Simulation summary

Mg diffusion along the coincidence interface of Cu(111) with O-terminated α-quartz SiO₂(0001), periodic interface cell with 4:1 surface cells, 0° between the lattices, SiO₂ strain 2.8% × 2.8%
functional: DFT-PBEsol
remark: the same calculation in r2SCAN missed its lab check; an idealized interface
migration barrier of the pair of substitutional Mg and a vacancy on Cu sites (along [-101]): 2.81 eV
migration barrier of the pair of substitutional Mg and a vacancy on Cu sites (along [1-21]): 2.81 eV
migration barrier of the Mg interstitial or interstitialcy (along [-101]): 1.23 eV

Mg diffusion along the Σ13 (320)[001] symmetric tilt grain boundary in fcc Cu
functional: DFT (r2SCAN)
remark: this method missed its lab check
migration barrier of the pair of substitutional Mg and a vacancy on Cu sites (along [001]): 1.27 eV
migration barrier of the pair of substitutional Mg and a vacancy on Cu sites (along [2-30]): 1.57 eV
migration barrier of the Mg interstitial or interstitialcy (along [001]): 1.36 eV
migration barrier of the Mg interstitial or interstitialcy (along [2-30]): 2.06 eV

in-plane Mg diffusion at the Cu(111)/TiN(111) coincidence interface (Ti-terminated TiN), periodic interface cell with 4:3 surface cells, 30° between the lattices, TiN strain -2.4% × -2.4%
functional: DFT (r2SCAN)
remark: this method missed its lab check; an idealized interface
migration barrier of the pair of substitutional Mg and a vacancy on Cu sites (along [-101]): 0.75 eV
migration barrier of the pair of substitutional Mg and a vacancy on Cu sites (along [1-21]): 0.75 eV

Mg diffusion along the coincidence interface of Cu(111) with Ti(0001), near-coincidence match 4:3, rotated through 30°, Ti layer strained in plane by -0.6% and -0.6%
functional: DFT-PBEsol
remark: the same calculation in r2SCAN missed its lab check; an idealized interface
migration barrier of the pair of substitutional Mg and a vacancy on Cu sites (along [-101]): 1.13 eV
migration barrier of the pair of substitutional Mg and a vacancy on Cu sites (along [1-21]): 1.13 eV